At the DFT-r2SCAN level, the complex of an interstitial H atom and a substitutional S_Mo defect in Mo (molybdenum) (Im-3m) (108-site supercell) shows a H–S distance in the lowest-energy configuration found of 2.18 angstrom. At the ωB97X-D3(BJ) level, the addition reaction MoO2Cl2 + H2S → MoO(OH)(SH)Cl2 in the gas phase shows an interatomic distance of the former H–S bond in the product of 2.67 angstrom, a residual H···S Mayer bond order in the product after cleavage of that bond of 0.00, a newly formed Mo–S bond distance in the product of 2.37 angstrom, a Mo-S Mayer BO (bond formed, product) of 1.09, a newly formed H–O bond distance in the product of 0.97 angstrom and a H-O Mayer BO (bond formed, product) of 0.94.